Computed values

AuAl2 (Fm-3m) | PBEsol on rescaled r²SCAN geometries | E$_f$: -0.46 eV/atom [experiment: formation enthalpy -30.2 kcal/mol (298 K)]
wurtzite ZnO (P63mc) | r²SCAN+rVV10//rev-vdW-DF2 (remark: not checked against measurements; has imaginary modes) | E$_f$: -1.67 eV/atom [experiment: formation enthalpy -348.28 kJ/mol (zincite, 298 K)]